Crystal; Symmetry; Theory; Reflectance at 589 nm [%]; Optical constant n at 589 nm; k at 589 nm; Optical constant n at 193 nm; k at 193 nm
Al7InAs8; P-3m1; MS-PBEl; 59.32; 4.259; 3.770; 0.932; 2.838